Computed values

Pa3Sb4 in I-43d, no. 220 | r2SCAN+rVV10 | max. atomic moment: 0.85 μB | saturation magnetisation μ_0M_s: 0.18 T | absolute DOS spin polarization at EF: 97 % | E(lowest non-FM order) − E(FM): 6 meV per magnetic atom
Fe9Co7 in Pm-3m, no. 221, neutral Co vacancy | DFT-r2SCAN | total magnetic moment change ΔM upon vacancy formation: -2.49 μB